DFT results

free-standing (112)-oriented anatase TiO2 film (I41/amd, 6 cation layers thick), with 1 adsorbed H2O per face in a 29 Å² surface unit cell by one-shot HSE06 on r2SCAN+rVV10 orbitals and geometries (remark: not checked against measurements; these methods wrongly put other TiO2 phases below rutile) => energy relative to the bulk rutile (P42/mnm) phase and free H2O at 0 K -4.7 meV per cation, energy of the crystal that it was cut from relative to the bulk rutile (P42/mnm) phase -90.5 meV per cation